Calculated properties

crystal	space group	case	method	density of states N(E) averaged over approximately E_F ± 0.2 eV [states/eV per atom]
Ta₂W₃(0001) surface	R-3m	film thickness 13.9 Å	HSE	0.625